DFT results

ZnGa₂S₄ (zinc gallium sulfide) in C2/m, No. 12 by r2SCANh => calculated band gap 1.9 eV
Al3BN2P2 in P3m1 by MACE-MPA-0 (machine-learned potential) (remark: without LO-TO splitting) => highest zone-center phonon 664 cm⁻¹